Compound & Case & Method & Remark & Distance from the emptied site to the nearest Zr (after relaxation) [Å] & Distance from the emptied site to the nearest Ru (after relaxation) [Å] & Distance from the emptied site to the nearest O (after relaxation) [Å] & Distance from the emptied site to the nearest Hf (after relaxation) [Å] & Distance from the moved O to the nearest Ru (after relaxation) [Å] \\
\hline
a shorted capacitor of polar (Pca21) Hf0.5Zr0.5O2 (001) between Ru(0001) electrodes & 8 cation planes thick, ordered alloy, hcp Ru strained to fit the film, abrupt single-domain model, polarization counted from cubic fluorite, polarized from bottom to top, with one O moved from the film's outermost layer into the electrode at the top interface, one per 79 Å², neutral cell & r2SCAN+rVV10 & not checked against measurements; the electrode is strained by up to 5.9% & 2.36 & 2.35 & 2.56 & 1.92 & 1.95 \\